BiSb3S3 (R-3m) ((0001) in-plane biaxial strain of -2%) was studied in rVV10, where its density of states within about 0.4 eV of the Fermi level equals 0.120 states/eV per atom, its energy relative to the unstrained cell equals 5.929 meV/atom and its mean in-plane stress, positive in tension equals -1.719 GPa.
Within WC, Sn3CuAu2 (R-3c) is found to have a density of states within about 0.4 eV of the Fermi level of 0.359 states/eV per atom.
HfTiNi2Cu2In2 (P-4m2) (P-4m2-ordered, unlike-pair fraction 33%) was studied in BEEF-vdW, where its density of states within about 0.4 eV of the Fermi level equals 0.509 states/eV per atom.
Within PBEsol, TaMo3Ru10Co2 (I4/mmm) is found to have a density of states within about 0.4 eV of the Fermi level of 0.984 states/eV per atom.